Simulation summary

W3TaS5Se3 [P1], neutral sulfur-site vacancy (VS) (site 2 of 5), 24-site supercell, all Δμ = 0 relative to the elemental phases
functional: rVV10
formation energy: 3.12 eV

TiHf2TaSe8 [P2/m], V substituting for Hf (site 1 of 2), 1 in 4
functional: HSE06+D3(BJ)
net spin moment of the cell: 1.454 μB
largest spin moment on one atom: 1.860 μB

WRhPt intermetallic [Imm2], (110) surface, d_slab = 8.9 Å
functional: r²SCAN
mean distance to the nearest neighbour: 2.629 Å
distance between the film's outermost nuclei: 6.749 Å
shortest distance between two atoms: 2.564 Å

Mo5Ir4Ni intermetallic [P4/mmm], (110) surface, d_slab = 7.7 Å
functional: GGA-PBEsol
density of states within about 0.2 eV of the Fermi level: 0.936 states/eV per atom

Ta3Te4 [P63/m], (0001) surface, 7.1 Å film
functional: r²SCAN
work function: 4.74 eV

cesium lithium cadmium oxide (CsLiCdO2) [P-1], (010) surface, d_slab = 11.2 Å
functional: HSE
mean distance to the nearest neighbour: 2.229 Å
distance between the film's outermost nuclei: 9.872 Å
shortest distance between two atoms: 1.920 Å

TaW intermetallic [Fd-3m], (110) surface, d_slab = 4.5 Å
functional: r²SCAN
remark: doubtful
work function: 4.63 eV

Nb2Co3Cu intermetallic [R-3m], neutral copper-on-cobalt antisite (CuCo), 24-site supercell, all Δμ = 0 relative to the elemental phases
functional: GGA-PBEsol
remark: doubtful: the cells may be in different spin or electronic states, so their differences needn't come from the stated change
formation energy: 0.41 eV

Ru2Cu7Al3 [P3m1]
functional: r²SCAN
formation energy: -0.16 eV per atom

BaCa3Al8 intermetallic [P3m1]
functional: r²SCAN
density of states within about 0.4 eV of the Fermi level: 0.455 states/eV per atom

BaCaNi intermetallic [P2_1/m], (010) surface, d_slab = 10.4 Å
functional: r²SCAN
calculated band gap: 0.00 eV

Rb4InGa5 intermetallic [Imm2]
functional: HSE
volume: 31.5 Å³ per atom